First-principles data

| formula | space group | case | functional | net spin magnetic moment per cell [μB] | largest local spin magnetic moment μ_spin [μB] |
|---|---|---|---|---|---|
| Rb2TaSCl5 | #107 | nitrogen incorporated on the sulfur sublattice, 1 in every 4 substituted | DFT (PBEsol) | 1 | 0.556 |